SevenNet-0 (machine-learned potential) run on LaY4Ag in P4/mmm finished: mean atomic volume = 30.7 Å^3/atom
LDA run on BaSr2CaO4 in Cmmm, -2.4% isotropic strain within the (001) plane finished: orientationally averaged electronic relative permittivity εr,∞ = 4.052, n∞ (orientational average) = 2.013
SCAN run on ZrNbTi2N4 in Pmm2, in the ZrNbW2N4 lattice finished: calculated band gap Eg = 0.00 eV
PET-OMAD-S (machine-learned potential) run on Mg2Zn3S4Te in R3m (remark: without LO-TO splitting) finished: highest-frequency Γ mode without LO–TO splitting = 384 cm^-1
N12 run on FePdPt2 in P4/mmm, +1.5% [110] uniaxial strain, lateral dimensions fixed finished: DOS within ~0.2 eV of EF = 1.153 states/eV per atom, ⟨vF⟩ = 2.661 10⁵ m/s, largest local magnetic moment (spin contribution) = 3.052 μ_B, total energy per atom referenced to zero strain = 3.252 meV per atom, uniaxial stress σ (positive in tension) = 5.003 GPa
r2SCAN run on SnGe in P-6m2, uniaxial [0001] strain of -1% finished: a-axis length = 4.322 Å, lattice parameter c = 7.066 Å, crystal density = 5.560 g cm⁻³, ⟨dNN⟩ = 2.558 Å, min. Sn–1NN distance = 2.647 Å, d_max from Sn to its first coordination shell = 2.829 Å
PBEsol run on Rb2BiSbO4 in C2, +3% [100] uniaxial strain, lateral dimensions fixed finished: static εr = 12.0
HSE06 run on NbAu2Ag in P4/mmm (remark: without LO-TO splitting) finished: highest-frequency Γ mode without LO–TO splitting = 193 cm^-1
PET-MAD-S 1.6 (machine-learned potential) run on SrCaB4C4 in I422 finished: ΔHf = -0.45 eV atom⁻¹
BEEF-vdW run on La2ZnO4 in I4/mmm finished: mean atomic volume = 15.1 Å^3/atom
HSE06 run on BaCa2SeO6 in R-3, +2% biaxial strain parallel to (0001), zero out-of-plane strain finished: softest optical mode frequency at q = 0 (negative if unstable) = 87.72 cm^-1
LDA run on Hf2SSeTe2 in P3m1 finished: ΔHf = -1.16 eV atom⁻¹
PBEsol run on Ti4C2SbP in P-6m2 (remark: without LO-TO splitting) finished: highest-frequency Γ mode without LO–TO splitting = 593 cm^-1
PET-MAD-S 1.6 (machine-learned potential) run on LiTiRhGe in F-43m finished: ΔHf = -0.67 eV atom⁻¹
LDA run on Sn4Se7S in Cm (remark: doubtful: it includes the strain energy of another functional's geometry) finished: ΔHf = -0.34 eV atom⁻¹
HSE06 run on Zn2Cd2SeTe3 in Amm2 finished: crystal density = 5.564 g cm⁻³, ⟨dNN⟩ = 2.635 Å, a-axis length = 4.394 Å, b-axis length = 8.833 Å, lattice parameter c = 12.57 Å, average bond length from Zn to its 4 closest atoms = 2.637 Å
PET-OMAD-S (machine-learned potential) run on K2NbSbO6 in Fm-3m (remark: without LO-TO splitting) finished: highest-frequency Γ mode without LO–TO splitting = 831 cm^-1
r²SCAN+D3(BJ) run on SiGe3S4Se4 in Imm2 finished: ΔHf = -0.44 eV atom⁻¹
PBEsol run on B2 RuAl in Pm-3m finished: DOS within ~0.2 eV of EF = 0.773 states/eV per atom, ⟨vF⟩ = 5.698 10⁵ m/s, directionally averaged bare plasma frequency = 7.904 eV, orientation-averaged ρλ product = 5.511 10⁻¹⁶ Ω m²
HSE06 run on Hf2TiSb in P4/mmm finished: DOS within ~0.2 eV of EF = 0.561 states/eV per atom, electron spin polarization in an energy window around EF = 26.93 %, largest local magnetic moment (spin contribution) = 1.391 μ_B
PBEsol run on ScIn2AlN4 in Amm2, at a pressure of 4 GPa finished: mean atomic volume = 13.5 Å^3/atom
HSE06 run on Na2Li2Zn2Se3S in Cm finished: mh* (harmonic average over directions) = 0.628 m_0, modulus of rigidity (Hill average) = 20.33 GPa, E_Hill = 51.40 GPa, ω_max(Γ) of the simulation cell = 427.8 cm^-1, formation energy referenced to the P3m1 phases of NaLiZnSe2 and NaLiZnS2 = 16.50 meV per atom, Poisson's ratio νH in the Hill approximation = 0.264
PBEsol run on Ru5Ni in P-6m2 finished: elastic stiffness c33 = 606.1 GPa, elastic stiffness c44 = 152.4 GPa, directionally averaged bare plasma frequency = 7.071 eV, bare in-plane plasma frequency ωp,ab = 7.557 eV, bare c-axis plasma frequency ωp,c = 5.983 eV, orientation-averaged ρλ product = 5.509 10⁻¹⁶ Ω m²
r²SCAN+D3(BJ) run on Bi4Se3O4 in Amm2 (remark: doubtful: it includes the strain energy of another functional's geometry) finished: ΔHf = -0.94 eV atom⁻¹
PBEsol run on Au5In in P-6m2 finished: mean atomic volume = 17.8 Å^3/atom
r2SCAN run on CdZn3Se2Te2 in Pm finished: me* = 0.12 m_0
rSCAN run on Ba2RuGaO6 in Fm-3m (remark: not the ground state) finished: mh* (harmonic average over directions) = 2.219 m_0, largest local magnetic moment (spin contribution) = 1.937 μ_B
PBEsol on HSE06 bands with spin–orbit coupling run on wurtzite SiGe in P63mc finished: 300 K hole mobility in the direction normal to the strained plane = 2269 cm2/V·s
LDA run on L12 VIr3 finished: DOS within ~0.2 eV of EF = 0.567 states/eV per atom, ⟨vF⟩ = 4.679 10⁵ m/s
r²SCAN+rVV10 run on Ca2Ge4AsP3 in Pm, under +4.5% shear between [010] and [001] finished: softest optical mode frequency at q = 0 (negative if unstable) = 67.69 cm^-1
PET-OMat-S (machine-learned potential) run on NbCo in P2/m (remark: without LO-TO splitting) finished: highest-frequency Γ mode without LO–TO splitting = 223 cm^-1
rVV10 run on As4Se3Te3 in Cm, -2% isotropic strain within the (100) plane finished: calculated band gap Eg = 0.35 eV; vs experiment: unstrained As2Se1.5Te1.5 (alloy, amorphous): optical gap 0.94 eV (optical absorption edge)